DFT results

Compound; Case; Theory; Remark; log₁₀ of the equilibrium fractional surface coverage of the undissociated molecule at 250 °C, reactions excluded
non-crystalline SiO2 with 4.1 surface OH groups per square nanometer; "methoxo(methyl)bis(methylcyclopentadienyl)hafnium adsorbed on a full inhibitor layer of trimethoxy(propyl)silane (bound by Si(nPr)(OMe)3 + H* → SiC5H13O2* + CH4O; 2.8 per nm²), supercell area 1.45 nm², p_gas = 10 Pa"; transition-state theory on ωB97M-V//r²SCAN+rVV10; "not checked against measurements; one patch of a glass that a learned potential made; the slab has a lower form; with estimated vibrations"; -7.9